crystal; space group; case; functional; remark; ΔEf [eV]
B₇P₄AsSb₂; Cm, #8; neutral P vacancy (site 2 of 4), 28-atom simulation cell, with respect to the elemental phases; HSE06; doubtful: it includes the strain energy of another functional's geometry; 6.25
BaRhO6I; P312; neutral H interstitial, 27-atom cell, from the pure elements; r2SCAN; -; 0.29
NiAg₆F₈; R3̄, #148; neutral He interstitial defect, 30-atom simulation cell, with respect to the elemental phases; PBEsol; -; 0.50
Li2AgBiCl6; R3; neutral Cl vacancy (site 1 of 2), 30-atom cell, from the pure elements; r2SCAN; -; 2.98
SrBaSe₂O₆; R3̄, #148; neutral Se self-interstitial, 30-atom simulation cell, with respect to the elemental phases; r²SCAN+rVV10; -; 1.63
AlGaIn₂P₄; Pm, #6; neutral Ga vacancy (site 1 of 2), 32-atom simulation cell, with respect to the elemental phases; r²SCAN+rVV10; -; 4.58
AlBr4; P-1; neutral H interstitial, 30-atom cell, from the pure elements; PBEsol; doubtful: it includes the strain energy of another functional's geometry; 2.24
SnHf₂GeO₈; C2/m, #12; neutral O vacancy (next to 1 Ge and 2 Hf), 36-atom simulation cell, with respect to the elemental phases; r2SCAN; -; 5.61
Zn₃CdSTe₃; Pm, #6; neutral Te vacancy (site 2 of 3), 32-atom simulation cell, with respect to the elemental phases; r²SCAN+D3(BJ); -; 3.51
CuIrSc₂; P4/mmm, #123; neutral Sc vacancy, 32-atom simulation cell, with respect to the elemental phases; PBEsol; -; 3.26
BSiPN4; R3; neutral F interstitial, 49-atom cell, from the pure elements; SevenNet-l3i5 (machine-learned potential); -; -1.98
Rh₄CaP₃; P4/mmm, #123; neutral P antisite on the Ca site, 32-atom simulation cell, with respect to the elemental phases; SCAN+rVV10; doubtful: it includes the strain energy of another functional's geometry; 4.12
MnRh2In; P4/mmm; neutral Rh-on-In antisite, under -1% of biaxial strain in the (001) plane, 32-atom cell, from the pure elements; SOGGA11; doubtful: it includes the strain energy of another functional's geometry; 1.19
Al₅PtMg; P4/mmm, #123; neutral Al vacancy (12-fold site), 28-atom simulation cell, with respect to the elemental phases; OFR2; doubtful: it includes the strain energy of another functional's geometry; 1.50
Cd₃Se₂Te; I4̄m2, #119; neutral O interstitial defect, 30-atom simulation cell, with respect to the elemental phases; HSE06; -; 0.27
Zr10Ga6N; P-31m; neutral Zr vacancy (site 3 of 3), 34-atom cell, from the pure elements; PET-OMAD-S (machine-learned potential); -; 3.47